{"formula": "Np(P2S6)2", "sg": "I41/a, No. 88", "xc": "DFT-r2SCAN", "CBM effective mass [m_0]": 45.00}
{"formula": "Sr2ScS3", "sg": "P-3m1, No. 164", "xc": "DFT-r2SCAN", "V/N [Å^3/atom]": 23.6}